Simulation summary

When gaseous Rh(MeCp)(CO) (name: carbonyl(methylcyclopentadienyl)rhodium) is calculated with G0W0@ωB97X-D3(BJ)//ωB97X-D3(BJ) (remark: not checked against measurements; a ground state's spin is unsure), the ionization energy of occupied level 7, counted from the highest, degenerate levels grouped is 12.8 eV, the ionization energy of occupied level 8, counted from the highest, degenerate levels grouped is 13.1 eV, the ionization energy of occupied level 9, counted from the highest, degenerate levels grouped is 13.6 eV, the ionization energy of occupied level 10, counted from the highest, degenerate levels grouped is 14.2 eV, the ionization energy of occupied level 11, counted from the highest, degenerate levels grouped is 14.6 eV and the ionization energy of occupied level 12, counted from the highest, degenerate levels grouped is 14.8 eV. We ran G0W0@ωB97X-D3(BJ)//ωB97X-D3(BJ) on gaseous HfCl3(NH3) (name: amminetrichlorohafnium) (remark: not checked against measurements) and found that its ionization energy of occupied level 7, counted from the highest, degenerate levels grouped is 13.1 eV, its ionization energy of occupied level 8, counted from the highest, degenerate levels grouped is 14.6 eV, its ionization energy of occupied level 9, counted from the highest, degenerate levels grouped is 18.8 eV, its ionization energy of occupied level 10, counted from the highest, degenerate levels grouped is 24.1 eV and its ionization energy of occupied level 11, counted from the highest, degenerate levels grouped is 29.9 eV.